Computed values

Mo (No. 229), vanadium replacing molybdenum at the pure edge (1/2)⟨111⟩ dislocation, 1/2⟨111⟩(110) slip system, dislocation line along ⟨112⟩, one defect every 7.7 Å along the dislocation
functional: r²SCAN on PBEsol geometries
remark: this method missed its lab check in other metals
defect–dislocation interaction energy, with attraction counted as positive: 0.31 eV

rock-salt MgO, Arᵢ center, under the most favourable growth conditions for the dopant, Δμ_Ar = 0 eV relative to the elemental phase
functional: r²SCAN with HSE06 band edges
remark: a lower state may be missing; the guest may have taken a host atom's site; not checked against measurements
formation energy (charge +2, Fermi level at VBM): 6.23 eV

gas-phase oxidative addition Rh(C2H4)Cp + Si2H6 → Rh(C2H4)(SiH3)2Cp
functional: ωB97X-D3(BJ)
q_Hirshfeld(Rh) in the first reactant: 0.31 e
reactive silicon–silicon bond length in the second reactant: 2.33 Å
second-reactant Si–Si Mayer bond order for the bond that reacts: 0.95
reaction-site Si charge in the second reactant from Hirshfeld population analysis: 0.2 e

P63mc ZnO containing 1.2×10²¹ cm⁻³ of In_Zn substitutional defects (2.78% of Zn sites), non-SOC calculation, ordered array of neutral impurities, host at its undoped r2SCAN lattice constants
functional: r2SCAN
remark: not checked against measurements
electron–dopant scattering potential (rms matrix element × cell volume) for states 0.60 Å⁻¹ apart and 1.05 eV from the band edge: 99 eV Å³